First-principles data

* C (Fd-3m), Pd on C's site, charge +1, spin 1/2, about C3v symmetry, nucleus: C with 3 C at 1.49 Å and 1 Pd at 1.86 Å, with the most spin: r²SCAN on HSE06 geometries (remark: in a test radical the isotropic part was over 25% off the all-electron value) ¹³C isotropic hyperfine parameter a_iso 94.5 MHz, dipolar part of the ¹³C hyperfine interaction, (A∥ − A_iso)/2 56.9 MHz
* 4H-SiC (No. 186), Mg_Si-Si_C pair, 4H polytype, charge +1, spin 1/2, on the hexagonal site of Si and the quasi-cubic site of C, about Cs symmetry, nucleus: C with 4 Si at 1.86 to 1.90 Å, 3.44 Å from the atom with the most spin, mean of 2 alike: HSE06 (remark: this charge is never the stable one) ¹³C isotropic hyperfine parameter a_iso 6.86 MHz, dipolar part of the ¹³C hyperfine interaction, (A∥ − A_iso)/2 2.40 MHz, spin density integrated over the atom's Voronoi cell 0.020 electrons, PAW-sphere s spin population of the atom 0.001 electrons, site-projected net spin of p character (PAW sphere) 0.011 electrons